DFT results

harmonic transition-state theory on optB88-vdW//rev-vdW-DF2 run on H2O* dissociation to OH* + H* on CH2CHCH2/Ir(211) with 1.8 CH2CHCH2 species/nm², slab cell with a surface area of 1.09 nm² (remark: the same calculation in rev-vdW-DF2 missed its lab check on clean surfaces' barriers; any barrier to entering the layer is left out) finished: log10 γ (reaction probability per gas-phase collision with the surface, no blocking by the layer, 300 °C) = -1.3
r2SCAN on HSE06 geometries run on α-Al2O3 (space group R-3c), C on O's site next to Si on Al's site, charge +1, spin 1, about C1 symmetry, nucleus: Al with 5 O at 1.83 to 2.03 Å and 1 C at 2.14 Å, 2.14 Å from the atom with the most spin (remark: the isotropic part lacks core polarization) finished: isotropic ²⁷Al HFCC = 14.6 MHz, ²⁷Al dipolar hyperfine coupling b (A∥ = a_iso + 2b) = 3.82 MHz
ωB97X-D3(BJ) run on intermediate of the gas-phase ligand exchange Ni(CH2CHCH2)2 + SiH3N(CH3)2 → Ni(CH2CHCH2)(N(CH3)2) + SiH3CH2CHCH2, on the singlet surface, new bonds made with the old ones still present finished: Ni–C separation for the bond that undergoes scission in the reaction = 2.15 Å, bond order (Mayer) of the Ni–C bond broken on going from reactants to products = 0.87, Si–N separation for the bond that undergoes scission in the reaction = 2.16 Å, bond order (Mayer) of the Si–N bond broken on going from reactants to products = 0.42, r_Ni–N (bond formed during the reaction) = 1.93 Å, Mayer bond order of the new Ni–N bond made by the reaction = 0.56
LAK on r2SCAN geometries run on a-In2O3, O atom (bonded to 3 In; 3.26 Å from the defect) at interstitial H (charge -1; as H on metal; nearest metals In at 1.8 Å, In at 2.0 Å, In at 2.9 Å, In at 3.1 Å and In at 3.1 Å) (remark: such values missed their lab check; a learned potential made the glass; usually not the lowest form at this charge; includes a lasting rearrangement of the glass) finished: electric quadrupole coupling constant C_Q of the O-17 nucleus = 3.39 MHz
rev-vdW-DF2 run on α-cristobalite SiO2(101) with 4.9 single silanols per nm², band of the Hf-N stretch of N bonded to two C and Hf (mixed with the skeletal bend at N bonded to two C and Hf; the lower in wavenumber of 2 such; one mode per cell) at the reacting site after the step O-H* + HfCp(NMe2)3 → O-Hf(C5H5)(NMe2)2* + HNMe2, 1.6 nm² cell (remark: not checked against measurements; the product may have lower forms) finished: per-cell infrared absorption intensity for light polarized normal to the surface = 0.2 km/mol
ωB97M-V/SMD//B3LYP-D4 run on the aqueous cleavage of the W-O bond of WO2(OH)-OWO2OH (a cluster model of WO3) by OH⁻, 1 further explicit water, etchant at 1 mol/L, hydrolysis (remark: this method missed its lab check; includes the metal's uptake of water; the metal may hold too few waters; with so few waters the separated reactants lie too high, so the etchant seems too reactive; forms with a further bridge, which can be much lower, were left out) finished: relative electronic energy of the pre-reactive complex (separated reactants set to zero) = -205.2 kJ mol⁻¹
rev-vdW-DF2 run on pristine Rh(111), band of the antisymmetric Mo-O stretch of O bonded to Mo and Rh (one mode per cell) at the reacting site before the step MoO2Cl* → MoO2* + Cl* (earlier: MoO2Cl2 dissociates at its bond to Cl), 1.0 nm² per periodic cell finished: mean length of the bonds involved in the stretch = 1.771 Å
r2SCAN-D4/SMD//B3LYP-D4 run on the aqueous cleavage of the Si-O bond of Si(OH)2F-OH by HF with H3PO4, 3 further explicit waters, etchant at 1 mol/L, its parts already together, associative path (remark: this method missed its lab check) finished: free energy of the product complex with respect to the isolated reactants at 25 °C = -9.2 kJ mol⁻¹